We ran DFT-HSE06 on a (100) film of Al2BP3 (about 7 Å thick (on the ordered crystal's own axes)) and found that its electron affinity is 4.47 eV. When a neutral La vacancy in SrLa2RuO6 in R-3 (30-atom cell) is calculated with DFT-HSE06, the mean outward shift of the defect site's first shell of neighbours is 0.301 Å and the largest shift of a host atom is 0.347 Å. When the (110) surface of Y8Zn2In in C2/m (14.4 Å film) is calculated with PET-OMAD-S (machine-learned potential), the surface energy is 0.96 J/m2. When Pt2Pd5Al in Pbam is calculated with DFT-r2SCAN, the lattice constant a is 5.487 Å, the lattice constant b is 10.97 Å and the lattice constant c is 3.927 Å. We ran HISS on the (010) surface of Cu2SnS3 in Fdd2 (5.7 Å film) and found that its calculated smallest direct gap is 1.654 eV. We ran DFT-r2SCAN on an Al substitutional on Mg (14-fold site) in Sn₂Mg₆Ba in P4/mmm (1 of 24 replaced) and found that its lattice constant a is 4.745 Å, its lattice constant c is 10.56 Å, its mean distance from the doped site to its 14 nearest neighbours is 3.271 Å and its change in volume per atom is -0.705 %. When a neutral As monovacancy (site 2 of 2) in Ga₅N₂PAs₂ in Cm (cell size N_atoms = 30) is calculated with SOGGA (remark: doubtful: the moment doesn't fit the electron count, so bands are partly filled on this k-mesh), the net spin moment of the cell is 0.766 μB and the largest spin moment on one atom is 0.150 μB. When Mg₂GaInZn₄ in P1̄ is calculated with DFT-r2SCAN, the volume is 17.9 Å³/atom. When a (101̄0) slab of Al₃Pd₂RhZr₃ in P6̄2m (film thickness 6.2 Å) is calculated with r2SCAN+rVV10 (remark: doubtful), the density of states within about 0.2 eV of the Fermi level is 0.963 states/eV per atom. We ran DFT-PBEsol on neutral Ru on the Br site in K2PtCl6-type RuK₂Br₆ (cell size N_atoms = 36) and found that its density of states within about 0.4 eV of the Fermi level is 0.500 states/eV per atom and its largest spin moment on one atom is 1.035 μB. When an Ag substitutional on Ni (site 3 of 4) in Ga₂ZnNi₉ in P4/mmm (1 of 36 replaced) is calculated with r2SCAN+rVV10, the density of states within about 0.4 eV of the Fermi level is 0.730 states/eV per atom, the spin polarisation near the Fermi level is -52.80 %, the net spin moment of the cell is 12.8 μB and the largest spin moment on one atom is 0.538 μB. When the (111) surface of L12 ZrPt3 in Pm-3m (6.9 Å film) is calculated with PET-MAD-S 1.6 (machine-learned potential), the surface energy is 1.99 J/m2. We ran PET-OMat-S (machine-learned potential) on a (100) slab of Ni₂La₂Ca in Cmmm (film thickness 8.3 Å) and found that its surface energy is 0.59 J/m2. When a Mo substitutional on Ga in chalcopyrite silver gallium sulfide (1 of 10 replaced) is calculated with MACE-MPA-0 (machine-learned potential), the substitution energy is 1.73 eV. When a (100) slab of Al₂Zn₂Ca in I4/mmm (film thickness 6.1 Å) is calculated with DFT-HSE06, the work function is 3.77 eV. When a (112̄0) slab of Ba₂SH₂ in P3̄m1 (film thickness 8.9 Å) is calculated with DFT (LDA), the electron affinity is 1.97 eV.